Task: estimate the HSE06+SOC result for S_Si at the a-Co0.50Si0.50/Si contact (sample 2, plane 2, site 4, neighbours: 1 Co, 4 Si).
Answer: impurity segregation energy from the bulk -1.86 eV and change in electron Schottky barrier height -0.663 eV

Q: What does the mean of r²SCAN and BEEF-vdW give for O2 on (0001)-oriented rhenium strained by -4.5%, with an oxygen adlayer of 3/4 monolayer?
A: The dissociation barrier of O2 is 0.54 eV and the dissociative adsorption energy of O2 is -5.37 eV.

Q: What does kinetic Monte Carlo on BEEF-vdW (VASP) give for O on Rh(111) exposed to 5 L O2 at 300 K?
A: The O adatom coverage is 0.34 ML.

Task: estimate the r²SCAN (CP2K, on a learned potential's structure) result for B hopping along Si²⁺-O-Si³⁺ at a rough Si(001)/SiO2 interface (across 30: Si-O-Si 171°) at +6.0% strain.
Answer: reaction energy ΔE for the diffusion step 0.351 eV and hopping barrier 0.932 eV

Q: What does PET-MAD (a learned potential) give for O hopping along Si⁴⁺-N(for O)-Si⁴⁺ in amorphous SiO2, model G (across 21: Si-O-Si 130°)?
A: The formation energy referenced to the atom in crystalline Si is 1.92 eV and the hopping barrier is 0.285 eV.

Task: estimate the DFT (r2SCAN) result for the Ru (11-22) GB with interstitial S (site 1) and two Ru vacancies (loose and tight sites).
Answer: energy of segregation per defect -1.67 eV, grain-boundary energy γ_GB 1.19 J/m2, GB excess volume 1.15 Å and resistance-area product 1.076 fΩ m²

Q: What does r²SCAN (VASP, relaxed) give for the In_Si defect coordinated to 2 Ge and 2 Si at site 1 in plane 3 of Si0.5Ge0.5/a-Ti0.50(Si,Ge)0.50 junction sample 3?
A: The impurity segregation energy from the bulk is -0.692 eV, the change in electron Schottky barrier height is 0.0801 eV and the dopant-induced volume change is 3.89 Å3.

Q: What does PET-MAD (a learned potential, grain ang: 20, relaxed ang: 15) give for the Σ5 (210) symmetric tilt grain boundary in copper?
A: The grain-boundary energy γ_GB is 0.979 J/m2 and the GB excess volume is 0.341 Å.

Q: What does r²SCAN (VASP, relaxed) give for the S-on-Si substitution with 3 Ti, 2 Ge and 1 Si neighbours at the a-Ti0.50(Si,Ge)0.50-on-Si0.5Ge0.5 contact (layer 1, site 1, sample 2)?
A: The impurity segregation energy from the bulk is -2.60 eV, the change in electron Schottky barrier height is 0.189 eV and the dopant-induced volume change is 1.50 Å3.

Task: estimate the RPA (GPAW) result for O_ads on Au(111) covered with one monolayer of Pt.
Answer: adsorption energy of oxygen at a coverage of 1/4 ML -1.60 eV, adsorption energy of oxygen on increasing the coverage from 1/4 to 1/2 ML -0.895 eV and differential O chemisorption energy (1/2 → 1 ML) 0.279 eV

Q: What does a tunnelling model on r²SCAN (VASP, relaxed) give for wide model 6 of the a-Ti0.50(Si,Ge)0.50/Si0.5Ge0.5 interface with Sb_Ge in plane 4 (site 6, first shell of 2 Ge and 2 Si)?
A: The common logarithm of the specific contact resistance ρ_c in Ω·cm² is -9.27.

Task: estimate the a tunnelling model on HSE06+SOC result for the Ga-doped a-Ti0.50(Si,Ge)0.50 contact on Si0.5Ge0.5 (sample 11, dopant on Si site 1 in the film, next to 2 Ge + 2 Si).
Answer: common logarithm of the specific contact resistance ρ_c in Ω·cm² -9.15

Task: estimate the PET-MAD (a learned potential) result for a (10-11) grain boundary in Ru with C at interstitial site 3, in a 2-fold supercell.
Answer: energy of segregation per defect -0.0957 eV, grain-boundary energy γ_GB 0.34 J/m2 and GB excess volume 0.315 Å

Task: estimate the PET-MAD (a learned potential) result for the C-doped Cu Σ17(410) grain boundary (interstitial positions 1 and 2 both occupied).
Answer: energy of segregation per defect -0.339 eV, grain-boundary energy γ_GB 0.544 J/m2 and GB excess volume 0.600 Å

Task: estimate the CCSD(T) (PySCF, basis: jun-cc-pV(T+d)Z, threshold: 3e-05) result for the insertion reaction of AlF with the H3Ge–OH σ bond.
Answer: binding energy of the pre-reaction complex 43.80 kJ/mol, E(TS) − E(separated reactants) for insertion 10.99 kJ/mol and energy of reaction -194.26 kJ/mol

Q: What does HSE06+SOC give for the boron dopant replacing silicon at site 2 of atomic plane 2 (coordinated by 4 Si) at the interface between silicon and amorphous Ti0.50Si0.50, sample 10?
A: The impurity segregation energy from the bulk is -0.706 eV and the change in electron Schottky barrier height is 0.409 eV.

Q: What does a tunnelling model on HSE06+SOC give for B for Ge in the film (site 1, with 1 Ti and 4 Ge as neighbours) at a contact of amorphous Ti0.33(Si,Ge)0.67 on Si0.5Ge0.5, sample 2?
A: The common logarithm of the specific contact resistance ρ_c in Ω·cm² is -9.13.

Task: estimate the LDA (SIESTA, on a learned potential's structure, basis: double-ζ polarised, transmission mesh ang: 180) result for a Σ3 (110) twist boundary in molybdenum with interstitial carbon at position 1.
Answer: resistance-area product 1.237 fΩ m²

Q: What does a tunnelling model on r²SCAN (VASP, relaxed) give for P substituting for Ge in the amorphous layer at the Ti0.50(Si,Ge)0.50/Si0.5Ge0.5 interface (site 3, coordinated by 4 Ti, 2 Ge and 1 Si, sample 4)?
A: The common logarithm of the specific contact resistance ρ_c in Ω·cm² is -9.10.

Task: estimate the LDA (SIESTA, on a learned potential's structure, single-ζ) result for a Σ7(123) copper grain boundary with sulfur segregated to both interstitial site 1 and interstitial site 2.
Answer: resistance-area product 1.208 fΩ m²

Q: What does PET-MAD (a learned potential) give for a Σ27(115) rhodium grain boundary with fluorine replacing the host atoms at both the spacious site and the crowded site?
A: The energy of segregation per defect is -1.27 eV, the grain-boundary energy γ_GB is -0.911 J/m2 and the GB excess volume is 1.70 Å.

Q: What does the mean of r²SCAN and BEEF-vdW give for the O-covered Ir–Rh–Ir(111) surface?
A: The adsorption energy of oxygen at a coverage of 1/4 ML is -1.67 eV, the adsorption energy of oxygen on increasing the coverage from 1/4 to 1/2 ML is -1.30 eV, the differential O chemisorption energy (1/2 → 1 ML) is -0.384 eV, the work-function change Δφ at 1/4 monolayer is 0.19 eV, the out-of-plane O vibration frequency at 1/4 monolayer is 490 cm-1 and the energy change on swapping the surface and subsurface layers under oxygen is -0.17 eV per atom.

Q: What does DFT (r2SCAN) give for B_Si at the a-Co0.50Si0.50/Si contact (sample 4, plane 1, site 3, neighbours: 3 Co, 2 Si)?
A: The dopant-induced volume change is -8.47 Å3, the E_res after dopant removal is -0.022 eV and the magnitude of the residual volume change ΔV_res after dopant removal is 0.56 Å3.

Task: estimate the the mean of r²SCAN and BEEF-vdW result for O/Ru(0001) at +9% strain.
Answer: adsorption energy of oxygen at a coverage of 1/4 ML -3.17 eV, out-of-plane O vibration frequency at 1/4 monolayer 384 cm-1 and energy change on swapping the surface and subsurface layers under oxygen 0.00 eV per atom

Task: estimate the MP2 (Psi4) result for the insertion reaction of GeCl2 with the H3C–SiH3 σ bond.
Answer: E(TS) − E(separated reactants) for insertion 159.46 kJ/mol and energy of reaction -59.06 kJ/mol

Q: What does r²SCAN (CP2K, on a learned potential's structure, spin orbit: False) give for the germanium diffusion step along Si(2+)-O-Si(4+) at a rough SiO2-on-Si(001) interface (across 15, Si-O-Si angle 142 degrees)?
A: The reaction energy ΔE for the diffusion step is 0.446 eV and the hopping barrier is 1.71 eV.

Q: What does r²SCAN (VASP) give for oxygen adsorbed on -1.3%-strained Re(0001) with a subsurface Ru layer?
A: The adsorption energy of oxygen at a coverage of 1/4 ML is -3.72 eV, the adsorption energy of oxygen on increasing the coverage from 1/4 to 1/2 ML is -3.54 eV, the work-function change Δφ at 1/4 monolayer is 0.10 eV and the out-of-plane O vibration frequency at 1/4 monolayer is 572 cm-1.

Q: What does r²SCAN (Psi4) give for the insertion reaction of CF(OCH3) with the H3Si–PH2 σ bond?
A: The binding energy of the pre-reaction complex is 6.43 kJ/mol, the E(TS) − E(separated reactants) for insertion is 32.19 kJ/mol and the energy of reaction is -138.35 kJ/mol.

Q: What does r²SCAN (our DFT code, relaxing) give for the S-doped Σ = 13 (320) boundary in molybdenum (second configuration) with dopants replacing the host atoms at the expanded site and the compressed site?
A: The energy of segregation per defect is -2.35 eV, the GB excess volume is 0.908 Å and the resistance-area product is 1.365 fΩ m².

Task: estimate the PET-MAD (a learned potential) result for Si hopping along Si⁰-Si²⁺-O at a Si(001)/SiO2 interface, model A (entry 4: Si-Si 2.37 Å, Si-O-Si 126°) at +2.0% strain.
Answer: formation energy referenced to the atom in crystalline Si 3.30 eV and hopping barrier 0.522 eV

Q: What does PET-MAD (a learned potential) give for the W Σ13(510) GB with interstitial Cl at site 1?
A: The energy of segregation per defect is -2.89 eV and the GB excess volume is 0.687 Å.

Task: estimate the PET-MAD (a learned potential, unrelaxed) result for the indium dopant replacing silicon at site 1 of atomic plane 3 (coordinated by 4 Si) at the interface between silicon and amorphous Ti0.50Si0.50, sample 3.
Answer: impurity segregation energy from the bulk -0.501 eV